First-principles data

crystal, system, functional, remark, "ionisation potential shift relative to the clean slab (measured from the bulk valence band maximum, averaged over the two faces) [eV]"
freestanding (111)-oriented nonpolar Pbcn HfO₂ thin film with a thickness of 5 cation layers, "planes indexed using lattice constants 4.9, 5.7, 5.2 Å, surface oxygen replaced by NH, 2 on each face of the 48 Å² cell", one-shot HSE06 on r2SCAN+rVV10 orbitals and geometries, not checked against measurements; it may have no barrier to the lower form; sensitive to the arrangement of H; only metastable, -0.94